Simulation summary

* Rh(EtCp) adsorbed on Rh(111) precovered with 4.0 N per nm², lateral cell area: 1.01 nm²: rev-vdW-DF2 (remark: this method missed its lab check on clean surfaces) formation energy (against Rh(s), CH4(g) and H2(g)) 5.60 eV, change in adsorption energy from the clean surface (positive if weaker) -0.36 eV
* Cp adsorbed on Ru(10-11): rev-vdW-DF2 (remark: this method missed its lab check) formation energy (against CH4(g) and H2(g)) 3.27 eV
* Ti(CH3CH(CH3)O)3 adsorbed on Si/Ti-terminated Ti5Si3(0001): optB88-vdW//rev-vdW-DF2 (remark: the same calculation in rev-vdW-DF2 missed its lab check; the program warned about an electronic state) formation energy (against Ti(s), CH4(g), H2O(g) and H2(g)) -0.88 eV
* CH3CH2CH2 adsorbate on the Al/Co-terminated CoAl(110) facet: optB88-vdW//rev-vdW-DF2 (remark: the same calculation in rev-vdW-DF2 missed its lab check) formation energy (against CH4(g) and H2(g)) 1.54 eV
* surface-bound SiFI2 on silicon-terminated tetragonal WSi2(112): r2SCAN+rVV10//rev-vdW-DF2 (remark: the same calculation in rev-vdW-DF2 missed its lab check; the surface itself rearranges; some starts fell apart, so it may be short-lived) formation energy (against HF(g), SiH4(g), HI(g) and H2(g)) -4.21 eV
* O-site N in amorphous Ga-Zn mixed oxide ([Ga]:[Zn] = 1:5), oxygen position formerly bound to four zinc atoms at 1.90, 1.95, 1.99 and 2.06 Å, Fermi level at the bottom of the conduction band, relative to half a molecule each of N2 and O2: HISS (remark: a learned potential made the glass; not checked against measurements, and a related check on crystals missed; a single hole may be bound too weakly; one site in one model) formation energy (charge 0) 4.69 eV
* Si(CH3)(OC(CH3)(CHC(CH3)(O)))(ads) on Cu(111): optB88-vdW//rev-vdW-DF2 (remark: the same calculation in rev-vdW-DF2 missed its lab check) formation energy (against CH4(g), SiH4(g), H2O(g) and H2(g)) 4.27 eV
* CH3NC(CH3)NCH on Ni(111): rev-vdW-DF2 (remark: this method missed its lab check) formation energy (against CH4(g), NH3(g) and H2(g)) 3.99 eV
* interstitial F in amorphous In-Ga oxide (In:Ga = 1:1), at a site where it rests at charge -1 as a fluoride ion, with F bonded to Ga at 1.94 Å, Ga at 1.97 Å, Fermi level at the conduction band minimum, against ½F2: DFT (r2SCAN) (remark: a learned potential made the glass; not checked against measurements; one site in one model) formation energy (charge -1) -3.04 eV
* O-site F in amorphous In-Ga mixed oxide ([In]:[Ga] = 2:1), oxygen position formerly bound to four indium atoms at 2.16, 2.17, 2.25 and 2.30 Å, Fermi level at the bottom of the conduction band, relative to half a molecule each of F2 and O2: DFT (r2SCAN) (remark: a learned potential made the glass; not checked against measurements; one site in one model; may include the glass's own relaxation) formation energy (charge +1) -1.42 eV
* interstitial O2 molecule in amorphous In-Ga-Zn oxide (In:Ga:Zn = 1:4:1), at a site beside a void where it rests at charge 0 as a triplet O2 molecule, with O bonded to Zn at 2.37 Å, and O bonded to Zn at 2.50 Å, Fermi level at the conduction band minimum, against O2 gas: HSE06 (relaxed in HSE06) (remark: a learned potential made the glass; not checked against measurements, and a related check on crystals missed; without dispersion; one site in one model) formation energy (charge 0) 0.86 eV, formation energy (charge -1) -0.17 eV, formation energy (charge -2) -0.49 eV
* SiH3SiH2–NiSi(010) adsorption system (nickel/silicon surface termination, Miller indices in the b < a < c setting): RPBE//rev-vdW-DF2 (remark: the same calculation in rev-vdW-DF2 missed its lab check; an adsorbate has partly split) formation energy (against SiH4(g) and H2(g)) -0.44 eV